{"formula": "Fe4Pd5Au", "sg": "P4/mmm, no. 123", "xc": "DFT-r2SCAN", "DOS at the Fermi level [per eV per atom]": 0.65}